{"compound": "pristine Ag(111)", "system": "ordered monolayer of the amine C12H27N (R-NH2 → RNH2*, R = dodecyl), 5.56 molecules per nm², 2 per cell", "method": "optB88-vdW on rev-vdW-DF2 geometries", "remark": "this kind of calculation missed its lab check; such changes were mostly too negative; noisy by about 0.05 eV; not every molecule is bonded to the surface", "ΔWF upon coating [eV]": -1.77}
{"compound": "bare rutile SnO2(110)", "system": "ordered monolayer of the carboxylic acid C5H10O2 (R-COOH → RCOO* + H*, R = butyl, H* on a surface anion), 2.33 molecules per nm², 1 per cell", "method": "BEEF-vdW on rev-vdW-DF2 geometries", "remark": "this kind of calculation missed its lab check; sensitive to the slab's thickness; such changes were mostly too negative", "work function shift relative to the uncoated surface, from the vacuum potential step in the absence of band bending [eV]": -1.88}
{"compound": "pristine Ir(111)", "system": "ordered monolayer of the phosphonic acid C11H26NO3P (R-PO(OH)2 → RPO3H* + ½ H2, R = 11-aminoundecyl), 3.93 molecules per nm², 1 per cell", "method": "rev-vdW-DF2", "remark": "this kind of calculation missed its lab check; such changes were mostly too negative", "ΔWF upon coating [eV]": -3.07}
{"compound": "bare tetragonal SrTiO3(001), TiO2-ended", "system": "ordered monolayer of the carboxylic acid C11H5F17O2 (R-COOH → RCOO* + H*, R = 1H,1H,2H,2H-perfluorodecyl, H* on a surface anion), 2.2 molecules per nm², 2 per cell", "method": "rev-vdW-DF2", "remark": "this kind of calculation missed its lab check; such changes were mostly too negative", "work function shift relative to the uncoated surface, from the vacuum potential step in the absence of band bending [eV]": -0.28}